According to rSCAN, neutral V_Al (site 2 of 2) in Al2B3N5 (R3m, no. 160) (supercell of 40 atoms) (remark: doubtful: the moment doesn't fit the electron count, so bands are partly filled on this k-mesh) has a net spin magnetisation per cell of 1.25 μB and a highest spin moment of any atom of 0.304 μB.
According to DFT-PBE, neutral Vac_O (next to 2 Nb and 1 V) in NbVO5 (P1, no. 1) (supercell of 28 atoms) has a net spin magnetisation per cell of 2 μB and a highest spin moment of any atom of 0.887 μB.
According to DFT-PBE, Zn_Al (site 1 of 3) in ordered Ga0.5Al0.5N (Cm, no. 8) (substituted fraction x = 1/9) (remark: doubtful) has a net spin magnetisation per cell of 0.380 μB and a highest spin moment of any atom of 0.028 μB.
According to AM05, a neutral Zr vacancy (site 1 of 2) in HfZr3O8 (P-42m) (24-atom cell) has a net spin magnetisation per cell of 4 μB and a highest spin moment of any atom of 0.554 μB.
According to WC, Ag_Zn in zinc blende ZnS (Ag doping level: 25%) (remark: doubtful) has a net spin magnetisation per cell of 0.292 μB and a highest spin moment of any atom of 0.065 μB.
At the DFT-PBEsol level, Zr_Sc (site 1 of 2) in YSc2InN4 (P4mm, no. 99) (substituted fraction x = 1/8) (remark: doubtful) shows a net spin magnetisation per cell of 0.332 μB and a highest spin moment of any atom of 0.039 μB.
According to DFT-PBE, a neutral C interstitial in MnS (I-4m2) (under +2% of biaxial strain in the (001) plane, 32-atom cell) has a net spin magnetisation per cell of 1.996 μB and a highest spin moment of any atom of 4.189 μB.
According to DFT-PBE, neutral V_Se in rock-salt lead(II) selenide (supercell of 32 atoms) (remark: doubtful: the moment doesn't fit the electron count, so bands are partly filled on this k-mesh) has a net spin magnetisation per cell of 0.750 μB and a highest spin moment of any atom of 0.037 μB.